Calculations on a (11-20) film of SrRh2Zn (about 11 Å thick (on the ordered crystal's own axes), with Ir for the outermost Rh) with DFT (LDA) yield a density of states within about 0.2 eV of the Fermi level of 0.907 states/eV per atom. With optPBE-vdW, we obtain for a (11-20)-oriented RuCo3 surface [P-6m2] (6.4 Å film) a density of states within about 0.2 eV of the Fermi level of 1.294 states/eV per atom, a spin polarisation near the Fermi level of -38.48 % and a largest spin moment on one atom of 1.818 μB. With r²SCAN+SOC, we obtain for the (10-10) surface of LaScNi2Sn2 [P-3m1] (15.3 Å film) a density of states within about 0.2 eV of the Fermi level of 0.641 states/eV per atom. With DFT (r2SCAN), we obtain for a (10-10)-oriented ZrFeSb surface [P63mc] (11.2 Å film) a density of states within about 0.2 eV of the Fermi level of 0.460 states/eV per atom, a spin polarisation near the Fermi level of -26.61 % and a largest spin moment on one atom of 3.028 μB. Calculations on a (001)-oriented Pd2In surface [Pnma] (8.2 Å film) with DFT-PBEsol yield a density of states within about 0.2 eV of the Fermi level of 0.394 states/eV per atom. Calculations on the (110) surface of LaYInGa [P4mm] (13.0 Å film) with DFT (r2SCAN) yield a density of states within about 0.2 eV of the Fermi level of 0.689 states/eV per atom. Calculations on a (0001)-oriented Pt7Au2 surface [P-31m] (13.7 Å film) with hybrid DFT (HSE06) yield a density of states within about 0.2 eV of the Fermi level of 0.772 states/eV per atom. With optB88-vdW, we obtain for the (10-10) surface of Zr6RuIn [R-3] (4.7 Å film) a density of states within about 0.2 eV of the Fermi level of 1.266 states/eV per atom. With hybrid DFT (HSE06), we obtain for a (001)-oriented In3AsS2 surface [Immm] (11.9 Å film) a density of states within about 0.2 eV of the Fermi level of 0.263 states/eV per atom. With hybrid DFT (HSE06), we obtain for a (0001)-oriented NiCu2 surface [P-3m1] (6.1 Å film) a density of states within about 0.2 eV of the Fermi level of 0.400 states/eV per atom. Calculations on a (110)-oriented Ba2SrMg surface [P4mm] (6.0 Å film) with DFT-PBEsol yield a density of states within about 0.2 eV of the Fermi level of 1.290 states/eV per atom. With DFT (r2SCAN), we obtain for CaWF6 [Fm-3m] a density of states within about 0.2 eV of the Fermi level of 1.882 states/eV per atom.